r2SCAN predicts that NiRh2Ir2 (Immm, orthorhombic) has an E_form of 0.0 eV atom⁻¹.